DFT (LDA) predicts that YSeF [No. 194] (remark: doubtful: it includes the strain energy of another functional's geometry) has an E_form of -3.03 eV atom⁻¹.

r2SCAN+D3(BJ)-ATM gives YAl3O6 [No. 15] an E_form of -3.48 eV atom⁻¹.

DFT-r2SCAN predicts that Rb2ReCl6 [No. 225] (remark: not the ground state) has an E_form of -1.62 eV atom⁻¹.

DFT-r2SCAN gives Zr5TaRu8Al2 [No. 10] an E_form of -0.76 eV atom⁻¹.

PET-OMAD-S+D3(BJ) (machine-learned potential) predicts that a free-standing 2D crystal of Ga8Te3Se5 [No. 8] (1 ML) has an E_form of -0.30 eV atom⁻¹.

r2SCAN+D4 predicts that Cs2Ga2As2O [C2/m] has an E_form of -0.98 eV atom⁻¹.

DFT-PBEsol gives Ti4SiC2As [No. 187] an E_form of -0.93 eV atom⁻¹.

SevenNet-0 (machine-learned potential) gives CaCd2TeO6 [R3] an E_form of -1.58 eV atom⁻¹.